Simulation summary

When ordered WSe₁.₅Te₀.₅ in P6̄m2 is calculated with rVV10 (remark: doubtful), the effective mass of electrons is 0.49 mₑ. We ran WC on Mg₂LuNbO₆ in R3 (remark: doubtful) and found that its effective mass of electrons is 2.10 mₑ. When CsSnGaCl₆ in P312 is calculated with r2SCAN+SOC, the effective mass of electrons is 1.45 mₑ. We ran HISS+SOC on InGa₃Al₂N₆ in Cm and found that its effective mass of electrons is 0.25 mₑ.